Calculations on the wet-etch step in which liquid water breaks the Si-H bond of the silicon model cluster SiH(SiH$_{3}$)$_{2}$-H (associative pathway in pure water, 6 extra explicit H2O) with r²SCAN-D4/SMD//B3LYP-D4 (remark: this method missed its lab check; the change with temperature is unreliable) yield a log10(k$_{Eyring}$/s⁻¹) per bond at 80 °C in pure water of -2.5 and a log10(k$_{Eyring}$/s⁻¹) per bond at 160 °C in pure water of -1.3.
Calculations on acid hydrolysis of the Si–F bond in Si(OH)$_{3}$-F by aqueous H$_{3}$O⁺ (1 M etchant, 2 more waters treated explicitly, associative channel) with DLPNO-CCSD(T)/CBS//B3LYP-D4 plus ωB97M-V/SMD solvation (remark: this method missed its lab check; the change with temperature is unreliable; probably too high, as the hydronium must stay beside the bond) yield a log10 of the reaction rate per bond in 1/s from the Eyring equation at 80 °C with 1 M etchant of -2.9 and a log10 of the reaction rate per bond in 1/s from the Eyring equation at 160 °C with 1 M etchant of -1.4.
With r²SCAN-D4/SMD//B3LYP-D4, we obtain for the aqueous cleavage of the Sn-O bond of Sn(OH)3-OIn(OH)2(H2O) (a cluster model of an oxide of In, Ga, Zn or Sn, such as IGZO or ITO) by water (3 further explicit waters, in pure water, hydrolysis) (remark: this method missed its lab check; the change with temperature is unreliable; the metal has fewer neighbors than in many solids, so may react far more easily than its film; the metal may hold too few waters; ωB97M-V's barriers on metals are below measured ones; forms with a further bridge, which can be much lower, were left out) a log10(k$_{Eyring}$/s⁻¹) per bond at 80 °C in pure water of 6.3 and a log10(k$_{Eyring}$/s⁻¹) per bond at 160 °C in pure water of 7.8.
With PBE0-D3(BJ)/SMD//B3LYP-D4, we obtain for aqueous-phase rupture of the Hf–O linkage in Hf(OH)$_{3}$-OHf(OH)$_{3}$, a cluster mimicking HfO$_{2}$, by HF$_{2}$⁻ in the presence of NH$_{4}$⁺ (3 extra explicit H2O, [preassociated etchant] = 1 M, via initial coordination of the entering group to the metal) (remark: this method missed its lab check; the change with temperature is unreliable; the metal has fewer neighbors than in many solids, so may react far more easily than its film; the metal may hold too few waters; ωB97M-V's barriers on metals are below measured ones; forms with a further bridge, which can be much lower, were left out) a decadic logarithm of the Eyring–Polanyi rate per bond in s⁻¹ at 80 °C with the pre-formed etchant complex at 1 mol dm⁻³ of 5.0.
With LC-ωPBE-D3(BJ)/SMD//B3LYP-D4, we obtain for the F⁻-mediated oxidation of the Si-H linkage of cluster SiH(GeH$_{3}$)$_{2}$-H (SiGe model) by H$_{2}$O$_{2}$ in H2O (stepwise oxidation mechanism, with 3 additional explicit waters, etchant as a preformed complex at 1 M) (remark: this method missed its lab check; the change with temperature is unreliable) a decadic logarithm of the Eyring–Polanyi rate per bond in s⁻¹ at 80 °C with the pre-formed etchant complex at 1 mol dm⁻³ of -11.4.
Calculations on aqueous-phase scission of the silicon–oxygen bond in Si(OSiH$_{3}$)(OH)$_{2}$-OSiH$_{3}$ (a molecular model for SiO$_{2}$) by the F⁻ ion (1 M etchant, 6 more waters treated explicitly, associative channel) with LC-ωPBE-D3(BJ)/SMD//B3LYP-D4 (remark: this method missed its lab check; the change with temperature is unreliable) yield a log10 of the reaction rate per bond in 1/s from the Eyring equation at 80 °C with 1 M etchant of 1.0.
With LC-ωPBE-D3(BJ)/SMD//B3LYP-D4, we obtain for the reaction of HF in water that breaks the Si-O bond of Si(C$_{2}$H$_{5}$)(CH$_{3}$)$_{2}$-OSiH$_{3}$ (cluster model of a silylated oxide or low-k film) (1 M etchant, +3 explicit H2O, direct reaction, no adduct formed) (remark: this method missed its lab check; the change with temperature is unreliable) a log10 of the reaction rate per bond in 1/s from the Eyring equation at 80 °C with 1 M etchant of -4.9.
Calculations on the aqueous cleavage of the Ga-O bond of Ga(OH)2(H2O)-OIn(OH)2(H2O) (a cluster model of an oxide of In, Ga, Zn or Sn, such as IGZO or ITO) by oxalic acid (with 3 extra explicit water molecules and 1 M etchant, route where the new group first attaches to the metal) with PBE0-D3(BJ)/SMD//B3LYP-D4 (remark: this method missed its lab check; the change with temperature is unreliable; the metal has fewer neighbors than in many solids, so may react far more easily than its film; the metal may hold too few waters; ωB97M-V's barriers on metals are below measured ones; forms with a further bridge, which can be much lower, were left out) yield a log10 of the reaction rate per bond in 1/s from the Eyring equation at 80 °C with 1 M etchant of 5.4.
Calculations on the cleavage of the Ge–Si bond by HF in water for the GeH$_{2}$(SiH$_{3}$)-SiH$_{3}$ cluster model of SiGe (no explicit water beyond the model, etchant concentration 1 mol·L⁻¹, direct mechanism, no adduct formed) with DLPNO-CCSD(T)/CBS//B3LYP-D4 plus ωB97M-V/SMD solvation (remark: this method missed its lab check; the change with temperature is unreliable; ωB97M-V's barriers for Ge and SiGe are far above those from measured etch rates) yield a log10 of the reaction rate per bond in 1/s from the Eyring equation at 80 °C with 1 M etchant of -19.0.
Calculations on the aqueous cleavage of the Si-B bond of SiH2(OH)-BH3⁻ (a cluster model of boron-doped silicon) by F⁻ with NH4⁺ (direct mechanism with no adduct intermediate, 3 additional explicit waters, preformed etchant complex at 1 mol/L) with ωB97M-V/C-PCM//B3LYP-D4 (remark: this method missed its lab check; the change with temperature is unreliable) yield a decadic logarithm of the Eyring–Polanyi rate per bond in s⁻¹ at 80 °C with the pre-formed etchant complex at 1 mol dm⁻³ of -6.1.
Calculations on the wet-etch step in which aqueous F⁻ breaks the Si-C bond of the SiC or SiCO model cluster SiF$_{3}$-CH$_{2}$CH$_{2}$SiH$_{3}$ (1 M etchant, 3 more waters treated explicitly, associative channel) with r²SCAN-D4/SMD//B3LYP-D4 (remark: this method missed its lab check; the change with temperature is unreliable) yield a log10 of the reaction rate per bond in 1/s from the Eyring equation at 80 °C with 1 M etchant of -4.3.
With DLPNO-CCSD(T)/CBS//B3LYP-D4 plus ωB97M-V/SMD solvation, we obtain for HF$_{2}$⁻-induced splitting of SiF$_{3}$-OSiH$_{3}$ (SiO$_{2}$ model cluster) at its Si–O bond under aqueous conditions (1 M etchant, 3 more waters treated explicitly, associative channel) (remark: this method missed its lab check; the change with temperature is unreliable) a log10 of the reaction rate per bond in 1/s from the Eyring equation at 80 °C with 1 M etchant of 8.0.
Calculations on the cleavage of the Mo-N bond by aqueous F⁻ in the MoO$_{2}$(OH)-NHMoO$_{2}$OH cluster model of an oxidized Mo nitride surface (with 3 extra explicit water molecules and 1 M etchant, route where the new group first attaches to the metal) with LC-ωPBE-D3(BJ)/SMD//B3LYP-D4 (remark: this method missed its lab check; the change with temperature is unreliable; the metal has fewer neighbors than in many solids, so may react far more easily than its film; the metal may hold too few waters; ωB97M-V's barriers on metals are below measured ones; forms with a further bridge, which can be much lower, were left out) yield a log10 of the reaction rate per bond in 1/s from the Eyring equation at 80 °C with 1 M etchant of 9.2.
With PBE0-D3(BJ)/SMD//B3LYP-D4, we obtain for water attack on cluster-modeled SiGe (Si(GeH$_{3}$)(OH)$_{2}$-GeH$_{3}$) with Si-Ge bond rupture in aqueous solution (1 additional explicit water molecule(s), neat water, direct mechanism without adduct) (remark: this method missed its lab check; the change with temperature is unreliable; ωB97M-V's barriers for Ge and SiGe are far above those from measured etch rates) a log10(k$_{Eyring}$/s⁻¹) per bond at 80 °C in pure water of -1.5 and a log10(k$_{Eyring}$/s⁻¹) per bond at 160 °C in pure water of -0.1.
With DLPNO-CCSD(T)/CBS//B3LYP-D4 plus ωB97M-V/SMD solvation, we obtain for Si–C bond breaking by HF molecules in aqueous solution for SiF$_{3}$–CH$_{2}$NH$_{2}$, a cluster model of an unexposed or plasma-treated low-k dielectric film (1 M etchant, 3 more waters treated explicitly, associative channel) (remark: this method missed its lab check; the change with temperature is unreliable) a log10 of the reaction rate per bond in 1/s from the Eyring equation at 80 °C with 1 M etchant of -5.9.
With r²SCAN-D4/SMD//B3LYP-D4, we obtain for the aqueous cleavage of the Si-As bond of SiH2(OH)-AsH2 (a cluster model of arsenic-doped silicon) by water (helped by NH3) (3 further explicit waters, etchant at 1 mol/L, associative path) (remark: this method missed its lab check; the change with temperature is unreliable) a log10 of the reaction rate per bond in 1/s from the Eyring equation at 80 °C with 1 M etchant of 4.9.
With DLPNO-CCSD(T)/CBS//B3LYP-D4 plus ωB97M-V/SMD solvation, we obtain for the reaction in water of the OH⁻ anion with the silicon nitride model compound Si(OH)$_{3}$-NHSiH$_{3}$ to break the Si–N bond (no additional explicit H2O molecules, 1 mol/L etchant, associative route) (remark: this method missed its lab check; the change with temperature is unreliable; with so few waters the barrier may be far off; ωB97M-V's Si-N barriers are far below those from measured etch rates) a log10 of the reaction rate per bond in 1/s from the Eyring equation at 80 °C with 1 M etchant of 2.1.
With ωB97M-V/C-PCM//B3LYP-D4, we obtain for aqueous cleavage of the Hf-O bond in Hf(OH)$_{3}$-OZr(OH)$_{3}$ (cluster model of doped or mixed HfO$_{2}$) by H$_{2}$O$_{2}$ with its O-O bond intact (with 3 extra explicit water molecules and 1 M etchant, route where the new group first attaches to the metal) (remark: this method missed its lab check; the change with temperature is unreliable; the metal has fewer neighbors than in many solids, so may react far more easily than its film; the metal may hold too few waters; ωB97M-V's barriers on metals are below measured ones; forms with a further bridge, which can be much lower, were left out) a log10 of the reaction rate per bond in 1/s from the Eyring equation at 80 °C with 1 M etchant of 2.9.
Calculations on the aqueous cleavage of the Ti-O bond of Ti(OH)3-OTi(OH)3 (a cluster model of TiO2) by acid hydrolysis with H3O⁺ (3 further explicit waters, etchant at 1 mol/L, hydrolysis) with LC-ωPBE-D3(BJ)/SMD//B3LYP-D4 (remark: this method missed its lab check; the change with temperature is unreliable; the metal has fewer neighbors than in many solids, so may react far more easily than its film; the metal may hold too few waters; ωB97M-V's barriers on metals are below measured ones; forms with a further bridge, which can be much lower, were left out) yield a log10 of the reaction rate per bond in 1/s from the Eyring equation at 80 °C with 1 M etchant of 7.5 and a log10 of the reaction rate per bond in 1/s from the Eyring equation at 160 °C with 1 M etchant of 6.4.
Calculations on the aqueous cleavage of the Si-O bond of Si(OH)3-OC(O)CH3 (a cluster model of deposited SiO2) by water (3 further explicit waters, in pure water, associative path) with PBE0-D3(BJ)/SMD//B3LYP-D4 (remark: this method missed its lab check; the change with temperature is unreliable; rough, as its top isn't a saddle) yield a log10(k$_{Eyring}$/s⁻¹) per bond at 80 °C in pure water of 5.8 and a log10(k$_{Eyring}$/s⁻¹) per bond at 160 °C in pure water of 5.5.
With PBE0-D3(BJ)/SMD//B3LYP-D4, we obtain for H$_{2}$PO$_{4}$⁻-induced splitting of Sn(OH)$_{3}$-OSn(OH)$_{3}$ (SnO$_{2}$ model cluster) at its Sn–O bond under aqueous conditions (with 3 extra explicit water molecules and 1 M etchant, route where the new group first attaches to the metal) (remark: this method missed its lab check; the change with temperature is unreliable; rough, as its top isn't a saddle; the metal has fewer neighbors than in many solids, so may react far more easily than its film; the metal may hold too few waters; ωB97M-V's barriers on metals are below measured ones; forms with a further bridge, which can be much lower, were left out) a log10 of the reaction rate per bond in 1/s from the Eyring equation at 80 °C with 1 M etchant of 7.6 and a log10 of the reaction rate per bond in 1/s from the Eyring equation at 160 °C with 1 M etchant of 8.6.
With PBE0-D3(BJ)/SMD//B3LYP-D4, we obtain for the aqueous cleavage of the Si-C bond of Si(OSiH3)(OH)2-CH3 (a cluster model of a low-k organosilicate) by F⁻ with NH4⁺ (3 further explicit waters, etchant at 1 mol/L, its parts already together, associative path) (remark: this method missed its lab check; the change with temperature is unreliable) a decadic logarithm of the Eyring–Polanyi rate per bond in s⁻¹ at 80 °C with the pre-formed etchant complex at 1 mol dm⁻³ of -13.0.
Calculations on the cleavage of the Si–O bond by H$_{3}$PO$_{4}$ in water for the Si(OH)$_{3}$-OSi(OH)$_{3}$ cluster model of SiO$_{2}$ (1 M etchant, 2 more waters treated explicitly, associative channel) with LC-ωPBE-D3(BJ)/SMD//B3LYP-D4 (remark: this method missed its lab check; the change with temperature is unreliable) yield a log10 of the reaction rate per bond in 1/s from the Eyring equation at 80 °C with 1 M etchant of 0.6 and a log10 of the reaction rate per bond in 1/s from the Eyring equation at 160 °C with 1 M etchant of 1.0.
Calculations on the aqueous cleavage of the Si-Si bond of SiF-Si across the dimer of a nine-atom cage cut from Si(100) and capped with H (a cluster model of silicon) by water (associative pathway in pure water, 3 extra explicit H2O) with LC-ωPBE-D3(BJ)/SMD//B3LYP-D4 (remark: this method missed its lab check; the change with temperature is unreliable) yield a log10(k$_{Eyring}$/s⁻¹) per bond at 80 °C in pure water of -0.7 and a log10(k$_{Eyring}$/s⁻¹) per bond at 160 °C in pure water of 0.2.
Calculations on the reaction in water of the NH$_{2}$O⁻ anion with the silicon nitride model compound Si(NH$_{2}$)$_{2}$F-NHSiH$_{3}$ to break the Si–N bond (1 M etchant, 3 more waters treated explicitly, associative channel) with ωB97M-V/SMD//B3LYP-D4 (remark: this method missed its lab check; ωB97M-V's Si-N barriers are far below those from measured etch rates) yield a log10 of the reaction rate per bond in 1/s from the Eyring equation at 25 °C with 1 M etchant of 2.0 and a log_10 of the per-bond second-order Eyring rate constant (M⁻¹ s⁻¹) at 25 °C in the dilute limit of 4.9.
Calculations on the aqueous cleavage of the Si-N bond of Si(OSi(OH)3)(OH)2-NHSiH3 (a cluster model of nitride with silica on it) by HF with H3PO4 (with 3 extra water molecules treated explicitly, 1 mol L⁻¹ preassembled etchant, via an associative pathway) with PBE0-D3(BJ)/SMD//B3LYP-D4 (remark: this method missed its lab check; the change with temperature is unreliable; ωB97M-V's Si-N barriers are far below those from measured etch rates) yield a decadic logarithm of the Eyring–Polanyi rate per bond in s⁻¹ at 80 °C with the pre-formed etchant complex at 1 mol dm⁻³ of 7.8 and a decadic logarithm of the Eyring–Polanyi rate per bond in s⁻¹ at 160 °C with the pre-formed etchant complex at 1 mol dm⁻³ of 6.5.
With DLPNO-CCSD(T)/CBS//B3LYP-D4 plus ωB97M-V/SMD solvation, we obtain for the aqueous cleavage of the Si-N bond of Si(OH)3-NHSiH3 (a cluster model of silicon nitride) by HF (2 further explicit waters, etchant at 1 mol/L, associative path) (remark: this method missed its lab check; the change with temperature is unreliable; ωB97M-V's Si-N barriers are far below those from measured etch rates) a log10 of the reaction rate per bond in 1/s from the Eyring equation at 80 °C with 1 M etchant of 1.6.
With PBE0-D3(BJ)/SMD//B3LYP-D4, we obtain for the cleavage of the Al–N bond by HCl in water for the Al(OH)F(H$_{2}$O)-NHAl(OH)$_{2}$(H$_{2}$O) cluster model of AlN (3 extra explicit H2O, [preassociated etchant] = 1 M, via initial coordination of the entering group to the metal) (remark: this method missed its lab check; the change with temperature is unreliable; the metal has fewer neighbors than in many solids, so may react far more easily than its film; the metal may hold too few waters; ωB97M-V's barriers on metals are below measured ones; forms with a further bridge, which can be much lower, were left out) a decadic logarithm of the Eyring–Polanyi rate per bond in s⁻¹ at 80 °C with the pre-formed etchant complex at 1 mol dm⁻³ of 0.3.
Calculations on Si–O bond cleavage by aqueous H$_{2}$PO$_{4}$⁻ in the low-k organosilicate cluster model Si(CH$_{3}$)$_{2}$(OH)-OSi(OH)$_{3}$ (1 M etchant, 3 more waters treated explicitly, associative channel) with r²SCAN-D4/SMD//B3LYP-D4 (remark: this method missed its lab check; the change with temperature is unreliable; a lower path may exist) yield a log10 of the reaction rate per bond in 1/s from the Eyring equation at 80 °C with 1 M etchant of -2.5 and a log10 of the reaction rate per bond in 1/s from the Eyring equation at 160 °C with 1 M etchant of -0.5.
Calculations on aqueous-phase scission of the silicon–oxygen bond in Si(OH)$_{2}$F-OSiH$_{3}$ (a molecular model for SiO$_{2}$) by the F⁻ ion (1 M etchant, 2 more waters treated explicitly, associative channel) with ωB97M-V/C-PCM//B3LYP-D4 (remark: this method missed its lab check; the change with temperature is unreliable) yield a log10 of the reaction rate per bond in 1/s from the Eyring equation at 80 °C with 1 M etchant of 4.7.
Calculations on the aqueous oxidation of the Si-Si bond of SiH3-SiH3 (a cluster model of silicon) by H2O2 with HCl (stepwise oxidation mechanism, with 3 additional explicit waters, etchant as a preformed complex at 1 M) with LC-ωPBE-D3(BJ)/SMD//B3LYP-D4 (remark: this method missed its lab check; the change with temperature is unreliable; the vibrations don't confirm a saddle) yield a decadic logarithm of the Eyring–Polanyi rate per bond in s⁻¹ at 80 °C with the pre-formed etchant complex at 1 mol dm⁻³ of -10.0.
Calculations on H$_{3}$PO$_{4}$-aided hydrolysis (aq) of Si-O in SiF$_{2}$-O, ring SiF$_{2}$O(SiH$_{2}$O), strained SiO$_{2}$ cluster model (1 M etchant, 3 more waters treated explicitly, associative channel) with PBE0-D3(BJ)/SMD//B3LYP-D4 (remark: this method missed its lab check; the change with temperature is unreliable; rough, as its top isn't a saddle) yield a log10 of the reaction rate per bond in 1/s from the Eyring equation at 80 °C with 1 M etchant of 7.6 and a log10 of the reaction rate per bond in 1/s from the Eyring equation at 160 °C with 1 M etchant of 6.9.